| compound | space group | case | method | remark | result |
|---|---|---|---|---|---|
| the aqueous conversion of [Cr(C2H8N2)(OH)(H2O)3]²⁺ (octahedral, quartet, ligand bound by 2 amine N) to [Cr(C2H9N2)(OH)2(H2O)3]²⁺ (octahedral, quartet, ligand bound by 1 amine N, protonated at amine N) | - | balanced by liquid water; ligand, in any protonation state: ethylenediamine | ωB97M-V/SMD//B3LYP-D4 with no outer waters | not checked against measurements | ΔG°(25 °C) 30.0 kJ/mol |
| an As vacancy near the interface of pseudomorphic In0.5Ga0.5As on InP(001) | - | 6.6 Å into the In0.5Ga0.5As from interface 1, at a site bonded to 2 Ga + 2 In | DFT-HSE06 | one site in one model; this method missed its lab check | disproportionation energy U_eff for 2 D^q → D^(q+1) + D^(q−1), q = +2 -0.58 eV; disproportionation energy U_eff for 2 D^q → D^(q+1) + D^(q−1), q = +1 1.33 eV |
| diamond cubic Si | Fd-3m | Te on Si's site next to Te on Si's site, charge +1, spin 1/2, about C3v symmetry, nucleus: Te with 3 Si at 2.57 Å, part of the defect, 4.18 Å from the atom with the most spin | PBEsol on HSE06 geometries | probably depends on the cell's size | ∫(ρ↑ − ρ↓) dV over the atom's Voronoi cell 0.015 electrons |
| Cl-modified Al(100) (3.1 Cl nm⁻² added to the bare surface) | - | recoil ejection of AlCl from the surface, kick along the outward normal to the group fragment of 1 Al and 1 Cl as a whole with ligands that it shared with its neighbours, which has 6 Al-Al and 1 Cl-Al bonds to the surface and whose Al lies 3.98 Å below the highest atom, 1.27 nm² cell at 0 K, one trajectory after a recoil of 4.351 eV | r2SCAN molecular dynamics | - | magnetic moment within the fragment of 1 Al and 1 Cl's atomic spheres (at 159.24 fs) 0.00 μB; magnetic moment within the fragment of 1 Al and 1 Cl's atomic spheres (at 202.1 fs) 0.00 μB; magnetic moment within the fragment of 1 Al and 1 Cl's atomic spheres (at 252.74 fs) 0.00 μB; magnetic moment within the fragment of 1 Al and 1 Cl's atomic spheres (at 307.28 fs) 0.00 μB; magnetic moment within the fragment of 1 Al and 1 Cl's atomic spheres (at 357.93 fs) 0.00 μB |
| α-Al2O3 | R-3c | hafnium–hydrogen defect pair (Hf(Al)–H(i)), M_tot = 0 μ_B at q = +2, M_tot = 1 μ_B at q = +1, metastable state at q = +2 | DD-r2SCAN | one charge is never the lowest (negative U); the pair isn't bound at some charges | transition level ε(+/2+) measured from the VBM 6.11 eV; transition level ε(+/2+) measured down from the CBM 4.04 eV |
| reaction Cu(P(CH3)3)Cp(g) + 17/2 H2O2(g) → Cu(s) + P(CH3)3(g) + CO2(g) + 4 CO(g) + 11 H2O(g) | - | - | ωB97M-V with measured sublimation enthalpies | this method missed its lab check | enthalpy change of the reaction at 298 K -25.47 eV |
| monoclinic HfO2(010) between TiN(001) electrodes | - | O atom (bonded to 1 Mg at 2.05 Å and 3 Hf at 2.11 to 2.19 Å; bonded to the added Mg; 4.3 Å into the monoclinic HfO2(010) from the electrode's outer plane) at Mg on Hf's site (3.2 Å into the monoclinic HfO2(010) from the electrode's outer plane) in a stack | PBEsol ΔSCF on r2SCAN geometries | atoms' shifts narrowly missed their lab check; one small model of the interface; the stack has a lower, rebuilt form; the shift's zero is unsure by a few tenths of an eV | O 1s CLS vs. the average BE 3–5.5 Å from the metal in defect-free m-HfO2(010) 0.03 eV; initial-state component of the O 1s CLS vs. the mean line in pristine m-HfO2(010) at 3–5.5 Å from the metal -0.24 eV; final-state relaxation contribution to the O 1s binding energy shift relative to the average for atoms 3 to 5.5 Å from the metal in pristine monoclinic HfO2(010) 0.27 eV |
| amorphous InGaZnO_x (In/Ga/Zn molar ratio 2/1/3) | - | Zn atom (bonded to 4 O; 3.38 Å from the defect) at an O vacancy (charge +2; the missing O was bonded to 1 Ga and 3 Zn; nearest metals Zn at 2.3 Å, Zn at 2.4 Å, Zn at 2.6 Å, Ga at 3.0 Å and Zn at 3.4 Å) | DFT-r2SCAN | such values missed their lab check; a learned potential made the glass | ⁶⁷Zn NMR quadrupolar coupling parameter C_Q 13.8 MHz; electric field gradient asymmetry parameter 0.88 |
| hydroxylated h-La2O3(0001) with 10.0 OH/nm² | - | reaction O-H* + O-Ti(NMe2)3* → (O)2Ti(NMe2)2* + HNMe2 (later ligand exchange; following O-H* + Ti(NMe2)4 → O-Ti(NMe2)3* + HNMe2; the grafted Ti is bonded to one O and one OH of the surface), A = 1.20 nm² per surface cell | r2SCAN+rVV10 | not checked against measurements; includes a rearrangement after desorption; other bonds change too | desorption energy of the gas-phase product 0.00 eV |
| clean anatase-TiO2(101) slab | - | O atom (bonded to H and O; donating an H bond to O) of intact adsorbed H2O2, areal coverage of 0.86 per square nanometer | r2SCAN on r2SCAN+rVV10 geometries | - | ground-state QTAIM charge of O -0.58 e |
| the reaction SiCH3* + H* → CH4* + Si* on Sc/Si-terminated ScSi(010) (axes c < a < b) | - | - | r2SCAN+rVV10//rev-vdW-DF2 | not checked against measurements | surface reaction energy ΔE, each adsorbate in its own cell -0.41 eV |
| Rh at the Σ17 (530)[001] STGB in bcc Mo | - | replacing the most tightly squeezed molybdenum atom, one solute atom for every 0.87 nm² | DFT-r2SCAN | this method missed its lab check | segregation energy ΔE_seg from a bulk Mo substitutional site (negative if bound) -0.91 eV |
| gas-phase dissociative electron attachment e⁻ + Al(allyl)3 → Al(allyl)2⁻ + allyl | - | - | CCSD(T)//ωB97X-D3(BJ) | not checked against measurements | thermodynamic threshold energy at 0 K 1.43 eV |
| amorphous In-Ga-Zn oxide (In:Ga:Zn = 5:1:6) | - | O atom (bonded to 3 In and 1 Zn; 2.44 Å from the defect) at an O vacancy (charge 0; the missing O was bonded to 3 In and 1 Zn; nearest metals Zn at 1.6 Å, In at 2.1 Å, In at 2.3 Å, In at 2.8 Å and In at 2.9 Å) | DFT-r2SCAN | not checked against measurements; a learned potential made the glass; with the core hole its sign may differ | initial-state oxygen 1s core-electron binding energy minus its mean value in the film without defects 0.28 eV; initial-state ΔBE(O 1s) vs. the same atom without the defect 0.26 eV |
| bulk MgF2 | P42/mnm | etch reaction MgF2(s) + iPrOH(g) → MgF(OiPr)(g) + HF(g) | rev-vdW-DF2//r2SCAN+rVV10 | only r2SCAN+rVV10 has a lab check's verdict | ΔE_rxn per atom removed (overall reaction) 4.47 eV |
| HfF4(-111) | - | reaction Hf* + 4 F* + 4 SiH4(g) → Hf vacancy + HfH4(g) + 4 SiH3F(g) at a top Hf atom (originally bonded to 6 F), 1.78 nm² cell | HSE06-D3(BJ)//r2SCAN+rVV10 | r2SCAN+rVV10 missed its lab check on which materials etch | ΔE_rxn per atom removed (overall reaction) 7.61 eV |
| a-In-Ga-O (cation ratio In:Ga = 1:2) | - | O atom (bonded to 3 Ga; to 1 In and 3 Ga without the defect; 2.59 Å from the defect) at an O vacancy holding one H (charge -1; as H on metal; the missing O was bonded to 2 In and 1 Ga; nearest metals In at 1.6 Å, Ga at 1.8 Å, In at 2.5 Å, Ga at 3.1 Å and Ga at 3.3 Å) | LAK on r2SCAN geometries | such values missed their lab check; a learned potential made the glass; metals trap two of the electrons, and in HSE06 such forms are almost never as stable as charge +1 | ¹⁷O quadrupole coupling C_Q (eQV_zz/h) 3.60 MHz |
| Ge(100)-(2×1), with one H on each dimer atom | - | gain peak (mostly the antisymmetric C-H stretch of CH3 bonded to C) in the infrared difference spectrum (after less before, reacting groups only, field normal to the surface, 20 cm-1 line width) of the step Ge-H* + Hf(NEtMe)4 → Ge-NEtMe* + HfH(NEtMe)3, 1.3 nm² cell | r2SCAN+rVV10 | not checked against measurements; the product may have lower forms | per-cell gain in infrared absorption intensity, given as that of one equally tall line 8.2 km/mol |
| Mo in place of one Si atom 2.6 Å below the Si/Ti-terminated Ti5Si3(0001) surface | - | - | r2SCAN+rVV10 on rescaled rev-vdW-DF2 geometries | the same calculation in rev-vdW-DF2 missed its lab check on pure metals; the slab may have a lower magnetic state | E_sub (Mo replacing Si, solid Mo and Si as references) 2.81 eV; E_seg (vs. equivalent site 5.1 Å deep, negative when this site is preferred) -0.32 eV |
| amorphous In-Ga oxide (In:Ga = 3:1) | - | O atom (of a hydroxyl; neighbours In at 2.17 Å (which has 6 O), In at 2.20 Å (6 O); H at 0.972 Å; 0.97 Å from the defect) at interstitial H (charge -1; as a hydroxyl; nearest metals In at 2.4 Å, In at 2.6 Å, In at 2.8 Å, In at 2.8 Å and In at 3.5 Å) | HSE06 on r2SCAN geometries | such values missed their lab check; a learned potential made the glass; it may ionize in a larger cell; metals trap two of the electrons, and in HSE06 such forms are almost never as stable as charge +1; includes a lasting rearrangement of the glass; the sign means little, as η is near 1 | ¹⁷O quadrupole coupling C_Q (eQV_zz/h) -6.02 MHz; electric field gradient asymmetry parameter 0.95 |
| a-In-Zn-O (cation ratio In:Zn = 1:3) | - | O atom (bonded to 4 Zn; 3.89 Å from the defect) at an O vacancy (charge +2; the missing O was bonded to 4 Zn; nearest metals Zn at 1.5 Å, Zn at 1.9 Å, Zn at 2.8 Å, Zn at 2.9 Å and Zn at 3.0 Å) | DFT-r2SCAN | not checked against measurements; a learned potential made the glass; includes a lasting rearrangement of the glass; without the cell's charged background, about 0.2 eV higher per unit of positive charge; with the core hole its sign may differ | initial-state oxygen 1s core-electron binding energy minus its mean value in the film without defects 0.58 eV; initial-state ΔBE(O 1s) vs. the same atom without the defect 0.60 eV |
| Ni3Si | Pm-3m | nickel-site manganese, rich limits from the elemental reference phases or the onset of spontaneous vacancy formation, neglecting secondary compound phases | optB86b-vdW on r2SCAN geometries | not checked against measurements | Mn impurity formation energy in the Ni-rich limit, referenced to bulk Mn 0.44 eV; Mn impurity formation energy in the Si-rich limit, referenced to bulk Mn -0.16 eV |
| substitutional B on the Si site with added H near the SiO2/4H-SiC{0001} interface | - | 3.7 Å deep in 4H-SiC, interface 1, Si-face (0001) 4H-SiC/SiO2 | DFT-HSE06 | one site in one model; one charge is only metastable; this method missed its lab check | (0/-1) charge transition level above the VBM of 4H-SiC 3.51 eV |
| a-Ga-Zn-O (cation ratio Ga:Zn = 1:5) | - | O atom (neighbours Ga at 1.85 Å (which has 4 O), Zn at 1.93 Å (4 O), Zn at 1.96 Å (4 O); 3.1 Å from the defect) at an O vacancy (charge 0; the missing O was bonded to 4 Zn; nearest metals Zn at 1.6 Å, Zn at 1.7 Å, Zn at 1.9 Å, Zn at 2.4 Å and Zn at 3.1 Å) | LAK on r2SCAN geometries | such values missed their lab check; a learned potential made the glass | ¹⁷O quadrupole coupling C_Q (eQV_zz/h) 4.57 MHz; electric field gradient asymmetry parameter 0.11 |
| InGaZnO4 in the amorphous phase | - | Zn atom (bonded to 3 O; to 4 O without the defect; 2.16 Å from the defect) at an O vacancy with one H 4.0 Å away (charge -1; as H on metal; the missing O was bonded to 1 In, 1 Ga and 1 Zn; the metals nearest to the vacant site are Ga at 1.4 Å, In at 1.7 Å, Zn at 2.2 Å, Zn at 3.3 Å and In at 3.5 Å) | HSE06 on r2SCAN geometries | such values missed their lab check; a learned potential made the glass; metals trap two of the electrons, and in HSE06 such forms are almost never as stable as charge +1 | ⁶⁷Zn NMR quadrupolar coupling parameter C_Q 51.0 MHz |
| dissociative ionization of gaseous Cr(CO)4(PH3) by electron impact to give Cr(CO)4 + PH3⁺ + 2 e⁻ | - | - | r2SCAN-D4//ωB97X-D3(BJ) | not checked against measurements | thermodynamic threshold energy at 0 K 11.12 eV |
| Ga2O3 in the amorphous phase | - | O atom (of a hydroxyl; neighbours Ga at 1.86 Å (which has 4 O), Ga at 1.95 Å (5 O); H at 1.009 Å; 1.01 Å from the defect) at interstitial H (charge +1; as a hydroxyl; nearest metals Ga at 2.4 Å, Ga at 2.4 Å, Ga at 2.6 Å, Ga at 2.7 Å and Ga at 3.4 Å), smeared by 1 eV, energy axis anchored to the peak position measured for ZnO | LAK with a full core hole on r2SCAN geometries | not checked against measurements; a learned potential made the glass | O K-edge XAS peak cross-section (1st of 4 peaks) 1.22 Mb; X-ray absorption cross-section σ at the 2nd of 4 O K-edge peaks 1.29 Mb; O K-edge XANES peak cross-section (peak 3 of 4) 0.67 Mb; O K-edge absorption cross section at the 4th of 4 peaks 0.35 Mb |
| the reaction CH3C(O)CHC(CH2)O* → CH2C(O)CHC(CH2)O* + H* on Al/Ru-terminated RuAl(110) | - | - | rev-vdW-DF2 | not checked against measurements | surface reaction energy ΔE, each adsorbate in its own cell -0.16 eV |
| adsorbate-free Ir (111) facet | - | Co atom (in C11H10Co2O5; bonded to 5 C and Co) of the adsorbed product of the step CCTBA → CO* + C11H10Co2O5* (CCTBA dissociates at its Co-C bond), areal coverage of 0.98 per square nanometer | RPBE ΔSCF on r2SCAN+rVV10 geometries | not checked against measurements; the product may have lower forms; a charge-transfer final state, so the main line may lie higher; less sure for a transition metal in a compound | core-level Co 2p3/2 binding-energy shift (relative to Co bonded to 5 C and Co in gaseous CCTBA, after adding the adsorbate-free surface's work function) -1.68 eV |
| the reaction Si3H8* → SiH3SiHSiH3* + H* on Si-terminated tetragonal WSi2(112) precovered with 14.5 Si per nm² | - | 1.24 nm² cell | rev-vdW-DF2 | not checked against measurements; the surface itself rearranges; the layer rearranges into a lower form than its reference; an adsorbed state may be short-lived; the search may have missed a lower arrangement of the layer | surface reaction energy ΔE, each adsorbate in its own cell -1.22 eV |
| F-atom loss on electron ionization of gaseous SiF3(OAc) (products: SiF2(OAc)⁺ + F + 2 e⁻) | - | - | CCSD(T)//ωB97X-D3(BJ) | not checked against measurements | thermodynamic threshold energy at 0 K 13.49 eV |
| TiC | Fm-3m | I bound to the C vacancy, I with 6 Ti and 12 C neighbors | RPBE on rescaled r2SCAN geometries | not checked against measurements; the small cell strains the interstitial, raising its energy; the small cell strains the trapped impurity, raising its energy | binding energy of interstitial iodine to the vacancy excluding ZPE (positive for attraction) 3.33 eV; I–vacancy binding energy (relative to interstitial I, positive for attraction, with r2SCAN ZPE correction) 3.33 eV |